Calculated properties

At the PBEsol level, LaCe₂Sn₃Bi₆ (space group C2/m, monoclinic) shows an average distance between La and its 12 nearest neighbours of 3.425 Å and an average distance between Ce and its 12 nearest neighbours of 3.401 Å.